DFT results

Q: What does r²SCAN+rVV10 shifted to the HSE06 gap give for C7H3AgN2O2S [P2_1/c, #14]?
A: The static index of refraction (electronic only) is 2.01, the high-frequency relative permittivity is 4.02, the refractive index at 589 nm is 2.09, the double refraction at long wavelengths is 0.557, the Δn(589 nm) is 0.635 and the constringence is 15.